Computed values

With r2SCAN+rVV10, we obtain for orthorhombic chromium(II) chloride (Pnnm) a splitting between the top two valence bands at the VBM of 0.34 eV, a minimum CB to CB+1 separation ΔE_min around the CBM of 0.00 eV and a minimum splitting between the top two valence bands near the VBM of 0.00 eV.

Calculations on tetragonal BaLaFeO4 (I4mm) with DFT-r2SCAN yield a splitting between the top two valence bands at the VBM of 0.96 eV, a minimum CB to CB+1 separation ΔE_min around the CBM of 0.00 eV and a minimum splitting between the top two valence bands near the VBM of 0.56 eV.

With r2SCAN+rVV10, we obtain for orthorhombic In2O2ICl (Pmm2) a splitting between the top two valence bands at the VBM of 2.18 eV, a minimum CB to CB+1 separation ΔE_min around the CBM of 2.37 eV, a minimum splitting between the top two valence bands near the VBM of 1.65 eV and a mean in-plane effective mass of electrons me* of 0.28 m_e.

Calculations on MnPSe3 (R-3) with r2SCAN+rVV10 yield a splitting between the top two valence bands at the VBM of 0.44 eV, a minimum CB to CB+1 separation ΔE_min around the CBM of 0.36 eV and a minimum splitting between the top two valence bands near the VBM of 0.00 eV.

With DFT-r2SCAN, we obtain for KFeSe2 (I-4m2) a splitting between the top two valence bands at the VBM of 0.83 eV.

Calculations on In3AsTe2Br2 (P3m1) with r2SCAN+rVV10 yield a splitting between the top two valence bands at the VBM of 0.00 eV, a minimum CB to CB+1 separation ΔE_min around the CBM of 0.47 eV, a minimum splitting between the top two valence bands near the VBM of 0.00 eV and a mean in-plane effective mass of electrons me* of 0.09 m_e.

With r2SCAN+rVV10, we obtain for rhombohedral RbNbS2 (R3m) a splitting between the top two valence bands at the VBM of 2.92 eV, a minimum CB to CB+1 separation ΔE_min around the CBM of 1.16 eV and a smallest direct gap between the top two valence bands near the band edge of 2.81 eV.

Calculations on Li2O (Fm-3m) with DFT-r2SCAN yield a splitting between the top two valence bands at the VBM of 0.00 eV, a minimum splitting between the top two valence bands near the VBM of 0.00 eV, a splitting between the spin-up and spin-down conduction band minima of 0.00 eV and a splitting between the spin-up and spin-down valence band maxima of 0.00 eV.